## extra F atom at the dangling bond of a C atom bound to three Si atoms near the interface in model 2 of SiO2 on the (0001) and (000-1) faces of 4H-SiC, 0.9 Å into the 4H-SiC from interface 2, the C face, (000-1), of 4H-SiC against SiO2
r²SCAN results
remark: one site in one model; shallow levels aren't counted; a lower structure may be missing
energetically favoured defect charge q throughout the energy gap of 4H-SiC: 0.00 e